DFT results

DFT-r2SCAN run on La3Pt2Sn4 [C2/m] finished: bulk modulus = 71 GPa
DFT-r2SCAN run on Bi2GaAlO6 [P21/c] finished: bulk modulus = 188 GPa
DFT-r2SCAN run on Na2Cu2ZrS4 [C2/m] finished: bulk modulus = 54 GPa
DFT-r2SCAN run on BaCa2Ag2Sn2 [R-3m] finished: bulk modulus = 39 GPa